Simulation summary

* m-ZrO2, Cl_O–Sc_Zr pair, charge -1, spin 1/2, on the O site with 3 Zr at a mean 2.09 Å, about C1 symmetry, nucleus: Zr with 6 O at 2.11 to 2.28 Å and 1 Cl at 2.44 Å, with the most spin: PBEsol on HSE06 geometries (remark: hardly checked against measurements for such a metal; much of the isotropic part may be the PAW potential's error; the isotropic part is numerically unsure by about 3 MHz; the orbital term is left out, and may be large; the isotropic part lacks core polarization) isotropic ⁹¹Zr hyperfine coupling a 32.9 MHz
* HfZrO4 (Pc, monoclinic), Si_Hf–V_O pair, polar orthorhombic phase, Hf and Zr in alternate (001) planes, charge +1, spin 1/2, on the O site with 2 Hf and 2 Zr at a mean 2.19 Å, about C1 symmetry, nucleus: Zr with 6 O at 2.04 to 2.26 Å, 3.49 Å from the atom with the most spin: r2SCAN on HSE06 geometries (remark: hardly checked against measurements for such a metal; this charge is never the stable one; much of the isotropic part may be the PAW potential's error; the isotropic part is numerically unsure by about 3 MHz; the orbital term is left out, and may be large; the isotropic part lacks core polarization; in a test radical the isotropic part was over 25% off the all-electron value) isotropic ⁹¹Zr hyperfine coupling a -50.0 MHz
* zircon-type ZrSiO4, F_O–P_Si pair, charge -1, spin 1/2, about C1 symmetry, nucleus: Zr with 1 F at 2.10 Å and 7 O at 2.17 to 2.33 Å, 3.47 Å from the atom with the most spin: DD-PBE0 on HSE06 geometries (remark: hardly checked against measurements for such a metal; this charge is never the stable one; much of the isotropic part may be the PAW potential's error; the isotropic part is numerically unsure by about 3 MHz; the orbital term is left out, and may be large; the isotropic part lacks core polarization) isotropic ⁹¹Zr hyperfine coupling a 43.4 MHz